Computed values

| compound | space group | method | largest atom-resolved magnetic moment [μ_B] | spontaneous magnetization [T] | lowest energy among non-FM spin configurations, referenced to FM [meV per magnetic atom] |
|---|---|---|---|---|---|
| Cu2 O6 Tc1 W1 | R-3, No. 148 | r²SCAN+U | 1.56 | 0.00 | -62.6 |
| Ca1 Ge1 Mn2 N4 | P21/c, No. 14 | r²SCAN+U | 3.83 | 0.00 | -152 |